DFT results

With r2SCAN+rVV10//rev-vdW-DF2, we obtain for the reaction RuOF4* + B* → RuOF3* + BF* on Ru(0001) (remark: this method puts whole depositions too far uphill) a reaction energy E_rxn, non-interacting separate adsorbates of -1.62 eV.

Calculations on the dissociation of adsorbed CH3CH2CH into adsorbed CH3CH2C and H on Mo(110) with r2SCAN+rVV10//rev-vdW-DF2 (remark: not checked against measurements) yield a reaction energy E_rxn, non-interacting separate adsorbates of -0.82 eV.